crystal & space group & system & functional & remark & CBM depth below vacuum [eV] & lab value \\
\hline
Ga$_{2}$NP & P3m1, trigonal & (11$\bar{2}$0) surface plane, d$_{slab}$ = 7.1 Å & RPBE & - & 4.2 & - \\
HfSiC$_{2}$ & P3m1, trigonal & (11$\bar{2}$0) surface plane, d$_{slab}$ = 8.4 Å & WC & - & 2.6 & - \\
zinc-blende InSb & F-43m & (110) surface, 9.1 Å film & GGA-PBE & - & 3.7 & electron affinity 4.59 eV (single crystal, (110) face, photoelectric threshold minus gap) \\
ordered InSe$_{0.5}$S$_{0.5}$ & P$\bar{3}$m1, trigonal & 2D slab, 3-layer stack & HSE & doubtful & 4.6 & - \\